Simulation summary

Within PBEsol, neutral interstitial gallium in ordered Ga$_{0.4}$Al$_{0.6}$As$_{0.2}$Sb$_{0.8}$ in Cm (30-atom cell, from the pure elements) (remark: doubtful) is found to have a formation enthalpy of 1.5 eV.
A neutral oxygen interstitial in C15 Laves phase BaPd$_2$ (24-atom cell, Ba-rich) was studied in r2SCAN, where its formation enthalpy equals -1.1 eV.